Crystal	Space group	System	Method	Remark	Defect formation enthalpy ΔHf [eV]
Ca2TiPt3Si4	#115	V_Ca^0 defect, 30-atom supercell, referenced to the pure elements	HSE06	doubtful: it includes the strain energy of another functional's geometry	4.00
Sr3La3ScSe8	#166	V_Se^0 defect (5-fold site), 30-atom supercell, referenced to the pure elements	OFR2	doubtful: it includes the strain energy of another functional's geometry	4.84
Rh5Sn	Cmmm	neutral Rh vacancy (site 3 of 3), 36-atom cell, Rh-rich	r2SCAN	-	1.62
ScZr9In2	P4/mmm	neutral Zr-on-In antisite, 24-atom cell, from the pure elements	PBEsol	-	1.66
SnMoTe4	#187	H_i^0 defect, 24-atom supercell, referenced to the pure elements	r2SCAN	doubtful: it includes the strain energy of another functional's geometry	0.74
Ca2Mg3Zn	#194	N_i^0 defect, 36-atom supercell, referenced to the pure elements	r2SCAN+D4	-	-1.19
Cd4Al6O12Te	I-43m	neutral Al-on-Cd antisite, 46-atom cell, from the pure elements	HSE06	doubtful: it includes the strain energy of another functional's geometry	-0.79
Pb2CoTeO6	#12	V_O^0 defect (site 2 of 2), 30-atom supercell, referenced to the pure elements	r2SCAN+rVV10	-	2.58